Computed values

r2SCAN predicts that Al2AsBi in P3m1 has a formation energy from the elements of -0.2 eV/atom.
GLLB-SC predicts that monoclinic Ge2HfO8Ti in #12 (-2% biaxial strain in the (010) plane) has a calculated lowest direct band-gap energy E_dir of 3.597 eV.
PBE gives tetragonal Cl6CsPb2Rb in #123 (remark: doubtful: it includes the strain energy of another functional's geometry) a formation energy from the elements of -1.5 eV/atom.
PET-MAD-S 1.6 (machine-learned potential) predicts that YGaN2 in R-3m has a volume of 12 Å^3/atom.
LDA gives hexagonal STaTe in #187 a density of states N(E) averaged over approximately EF ± 0.2 eV of 1.108 states/eV per atom.
B3LYP gives hexagonal titanium orthosilicate in #187 (+1% uniaxial strain along [11-20]) a calculated lowest direct band-gap energy E_dir of 5.702 eV.
PBEsol gives a two-dimensional crystal of vanadium(IV) sulfide (on the lattice of TaS2) a density of states N(E) averaged over approximately EF ± 0.2 eV of 0.423 states/eV per atom, a spin polarization near EF of -46.01 % and a largest on-site spin moment of 0.798 μ_B.
GLLB-SC predicts that hexagonal germanium carbide in #186 (on the lattice of SiC) has a calculated Eg of 3.5 eV.